First-principles data

Task: estimate the r²SCAN result for Cu in place of Si at the MoSi₂(110) (tetragonal) / TiN(111) (Ti-terminated) coincidence interface (substituting on the most open Si site, one solute atom per 0.71 nm², matched at 4:9 surface cells, rotated by 0.1°, TiN strained by 0.9% and 0.6%) (remark: not checked against measurements; an idealized interface, with no sites tried inside the TiN).
Answer: segregation energy from a substitutional site in bulk MoSi2 (negative if bound) -0.13 eV

Q: What does r²SCAN give for S on the Si site at the tetragonal MoSi₂(110)‖bcc Ta(110) coincidence interface (substituting on the most compressed Si site, solute coverage 1 atom/1.06 nm², coincidence of 3:7 surface cells, twist angle 24.7°, in-plane strain in Ta of 1.4% and -3.1%) (remark: not checked against measurements; an idealized interface, with no sites tried inside the Ta)?
A: The segregation energy from a substitutional site in bulk MoSi2 (negative if bound) is -0.64 eV.

Task: estimate the r²SCAN result for an Sb atom replacing Si at the coincident-lattice interface between tetragonal MoSi₂(110) and the (0001) face of Ru (A = 1.24 nm² per solute, coincidence lattice of 7:19 surface meshes, azimuthal rotation 4.2°, Ru strained by 1.6% and 1.3%) (remark: not checked against measurements; an idealized interface, with no sites tried inside the Ru).
Answer: segregation energy from a substitutional site in bulk MoSi2 (negative if bound) (most stable site) -0.49 eV

Task: estimate the r²SCAN result for Co on the Mo site at the tetragonal MoSi₂(110)‖β-Si₃N₄(0001) coincidence interface (substituting on the most open Mo site, one solute atom per 0.53 nm², matched at 3:1 surface cells, rotated by 29.9°, Si₃N₄ strained by 3.1% and 2.8%) (remark: not checked against measurements; an idealized interface, with no sites tried inside the Si3N4).
Answer: segregation energy from a substitutional site in bulk MoSi2 (negative if bound) -2.73 eV

Q: What does r²SCAN give for copper on Si sites in the tetragonal MoSi₂(110) / Ta-terminated WC-type TaN(0001) coincidence interface (1 solute per 0.71 nm², 4:9 surface unit cell match, twist angle 0.1°, TaN strain 2.8% and 2.5%) (remark: not checked against measurements; an idealized interface, with no sites tried inside the TaN)?
A: The segregation energy from a substitutional site in bulk MoSi2 (negative if bound) (most stable site) is -1.07 eV.

Task: estimate the r²SCAN result for aluminum substituted for silicon at the (114)[1-10] symmetrical tilt grain boundary in C11b-structured MoSi₂ (replacing the least crowded silicon atom, one solute atom for every 0.81 nm²) (remark: not checked against measurements).
Answer: segregation energy from a substitutional site in bulk MoSi2 (negative if bound) -0.03 eV